methylated amorphous SiO2 with 2.8 × 10¹⁴ Si-CH3/cm² and 1.4 × 10¹⁴ OH/cm² (SiOCH model), reaction Ru(tmm)(CO)3 → Ru(tmm)(CO)2* + CO (Ru(tmm)(CO)3 = tricarbonyl(trimethylenemethane)ruthenium) at a full inhibitor layer of acetic acid (bound by AcOH + OH* → C2H3O2* + H2O; 0.7 per nm²), A = 1.45 nm² per cell by r²SCAN+rVV10 (remark: an unconfirmed saddle; one patch of a glass that a learned potential made; the slab may have a lower form) -> Bader atomic charge of the O atom taking part in the reaction, at the transition state -1.67 e, Bader atomic charge of the Ru atom taking part in the reaction, at the transition state 0.87 e, Bader atomic charge of the C atom taking part in the reaction, at the transition state 1.14 e